- potassium sodium thallium iodide (KNaTl₂I₄) [P2/m, no. 10], -3% uniaxial strain along [100]: evGW@r2SCAN theoretical Eg^dir 4.859 eV
- Sn2SiGe5 [Cm]: revM06 theoretical Eg^dir 1.692 eV
- Janus SnSSe [P3m1, no. 156], +2% uniaxial strain along [11-20]: HSE06+D3(BJ) theoretical Eg^dir 2.106 eV
- CaSnTeO₆ [P312, no. 149]: r2SCAN theoretical Eg^dir 3.746 eV